At the rev-vdW-DF2 level, Al(CH3)Cl(a) → AlCl(a) + CH3(a), θ-CuAl2(001), Al termination shows a Al-C distance in the transition state (breaking bond) of 2.89 Å, a magnitude of the transition state's imaginary frequency (rigid slab) of 87 cm-1 and a zero-point correction to the forward barrier of -0.03 eV.
According to rev-vdW-DF2, the reaction Al(acac)(CH3)* → Al(acac)* + CH3* on Al/Sc-terminated Al3Sc(111) (acac: acetylacetonate) has a Al-C distance in the transition state (breaking bond) of 2.36 Å, a magnitude of the transition state's imaginary frequency (rigid slab) of 150 cm-1, a net Bader charge on the adsorbate in the transition state of -0.95 e and a zero-point correction to the forward barrier of 0.00 eV.